Calculated properties

ωB97X-D3(BJ) run on oxidative addition PtCl2(CO)2(g) + HCl(g) → PtHCl3(CO)2(g) finished: d(Cl–H) of the broken bond in the product = 2.75 Å, Mayer bond index for the cleaved Cl-H bond in the product = 0.00, distance between the newly bonded Pt and Cl atoms in the product = 2.32 Å, MBO of the newly formed Pt–Cl bond in the product = 0.78, distance between the newly bonded Pt and H atoms in the product = 1.53 Å, MBO of the newly formed Pt–H bond in the product = 0.83
ωB97X-D3(BJ) run on the transition state of the gas-phase oxidative addition RhCl(CO) + HCl → RhHCl2(CO), triplet path finished: length of the breaking Cl–H bond = 1.78 Å, Mayer bond order of the breaking Cl–H bond = 0.28, forming Rh–Cl bond length = 2.32 Å, Mayer bond order of the developing rhodium–chlorine bond = 0.77, forming Rh–H bond length = 1.55 Å, Mayer bond order of the developing rhodium–hydrogen bond = 0.67
ωB97X-D3(BJ) run on the reactant complex of the gas-phase oxidative addition Ru(C6H6) + HCl → RuH(C6H6)Cl, triplet finished: scissile Cl–H bond distance = 1.29 Å, Mayer bond order of the Cl–H bond broken in the reaction = 0.94, r_Ru–Cl (bond formed during the reaction) = 2.48 Å, Mayer bond order of the Ru–Cl bond formed in the reaction = 0.36, r_Ru–H (bond formed during the reaction) = 3.11 Å, Mayer bond order of the Ru–H bond formed in the reaction = 0.00
ωB97X-D3(BJ) run on gas-phase oxidative addition Rh(EtCp) + HCl → RhH(EtCp)Cl finished: d(Cl–H) of the broken bond in the product = 2.67 Å, Mayer bond index for the cleaved Cl-H bond in the product = 0.03, distance between the newly bonded Rh and Cl atoms in the product = 2.26 Å, MBO of the newly formed Rh–Cl bond in the product = 0.85, distance between the newly bonded Rh and H atoms in the product = 1.55 Å, MBO of the newly formed Rh–H bond in the product = 0.91
ωB97X-D3(BJ) run on the gas-phase oxidative addition RhCl(PF3) + HCl → RhHCl2(PF3) finished: d(Cl–H) of the broken bond in the product = 2.83 Å, Mayer bond index for the cleaved Cl-H bond in the product = 0.00, distance between the newly bonded Rh and Cl atoms in the product = 2.27 Å, MBO of the newly formed Rh–Cl bond in the product = 0.90, distance between the newly bonded Rh and H atoms in the product = 1.50 Å, MBO of the newly formed Rh–H bond in the product = 0.91
ωB97X-D3(BJ) run on oxidative addition IrCl(CO)3(g) + HCl(g) → IrHCl2(CO)3(g) (remark: the path may end in a higher isomer of the product) finished: d(Cl–H) of the broken bond in the product = 4.02 Å, Mayer bond index for the cleaved Cl-H bond in the product = 0.12, distance between the newly bonded Ir and Cl atoms in the product = 2.43 Å, MBO of the newly formed Ir–Cl bond in the product = 0.61, distance between the newly bonded Ir and H atoms in the product = 1.59 Å, MBO of the newly formed Ir–H bond in the product = 0.79
ωB97X-D3(BJ) run on gas-phase oxidative addition Pt(CH3)2(cod) + HCl → PtH(CH3)2(cod)Cl, cod: 1,5-cyclooctadiene (remark: a species has a lower, rearranged form; the path may end in a higher isomer of the product) finished: d(Cl–H) of the broken bond in the product = 3.97 Å, Mayer bond index for the cleaved Cl-H bond in the product = 0.10, distance between the newly bonded Pt and Cl atoms in the product = 2.44 Å, MBO of the newly formed Pt–Cl bond in the product = 0.67, distance between the newly bonded Pt and H atoms in the product = 1.55 Å, MBO of the newly formed Pt–H bond in the product = 0.80
ωB97X-D3(BJ) run on oxidative addition IrCl(CO)2(g) + HCl(g) → IrHCl2(CO)2(g) finished: d(Cl–H) of the broken bond in the product = 2.96 Å, Mayer bond index for the cleaved Cl-H bond in the product = 0.03, distance between the newly bonded Ir and Cl atoms in the product = 2.30 Å, MBO of the newly formed Ir–Cl bond in the product = 0.80, distance between the newly bonded Ir and H atoms in the product = 1.53 Å, MBO of the newly formed Ir–H bond in the product = 0.92